Calculated properties

Formula  Symmetry  Case  Method  Result
triclinic SnGe4Si  P1  neutral Sn_Ge defect (site 3 of 8), vs. pure elements, 24 atoms/cell  r2SCAN meta-GGA  E_f 0.1 eV
rhombohedral Sr2Rh3Pt  R-3m  neutral Rh_Pt defect, vs. pure elements, 24 atoms/cell  DFT (PBEsol)  E_f 1.2 eV
monoclinic Ge5Si2  Cm  As_Si defect (site 3 of 4), 1 out of 12  HSE06 hybrid DFT  calculated widest gap in the density of states around EF 0.652 eV; calculated electronic gap between occupied and empty levels 0.000 eV
InAlGaP2As  C2  -  HSE06 hybrid DFT  transverse elastic wave velocity in the polycrystal 3.214 km/s; ΘD (elastic) 374.6 K